Calculated properties

With DFT-r2SCAN, we obtain for VCoB in Cmcm a ⟨ε2^inter⟩ (800–2500 nm) of 34.